| compound | system | theory | remark | O 1s binding energy shift in the initial-state approximation, relative to the O mean in the pristine film [eV] | initial-state O 1s core-level binding energy shift relative to the same atom in the defect-free structure [eV] |
|---|---|---|---|---|---|
| low-density non-crystalline InGaZnO4 (mass density 4.75 g/cm³) | O atom (neighbours Zn at 1.95 Å (which has 3 O), Zn at 2.09 Å (3 O), In at 2.15 Å (5 O), In at 2.18 Å (5 O); 2.77 Å from the defect) at an O vacancy holding one H (charge -1; as H on metal; the missing O was bonded to 1 In and 3 Zn; nearest metals Zn at 1.7 Å, In at 2.0 Å, Zn at 2.3 Å, Zn at 3.1 Å and Zn at 3.2 Å) | r2SCAN meta-GGA | not checked against measurements; a learned potential made the glass; it may ionize in a larger cell; metals trap two of the electrons, and in HSE06 such forms are almost never as stable as charge +1; without the cell's charged background, about 0.2 eV higher per unit of positive charge; with the core hole its sign may differ | 0.42 | 0.45 |